DFT results

Formula & Symmetry & experimental value & Theory & Bulk modulus K [GPa] \\
\hline
hexagonal FeAl$_6$Si$_2$ & P$\bar{6}$2m, hexagonal & - & r²SCAN & 102 \\
Ti$_{2}$MnZnO$_{6}$ & R$\bar{3}$ & - & r2SCAN+U & 184 \\
hexagonal La$_3$Ni$_{13}$B$_2$ & P6/mmm, hexagonal & - & r²SCAN & 151 \\
cubic Ti$_3$SbN & Pm$\bar{3}$m, cubic & - & r²SCAN & 155 \\
fluorite CeO$_2$ & - & bulk modulus 220 GPa (fluorite) & r²SCAN & 192 \\
PrCoB & P4/nmm & - & r2SCAN+rVV10 & 68 \\
tetragonal Ca$_3$BN$_3$ & P4/mmm, tetragonal & - & r2SCAN+rVV10 & 90 \\
monoclinic LuNiC$_2$ & Cm, monoclinic & - & r²SCAN & 176 \\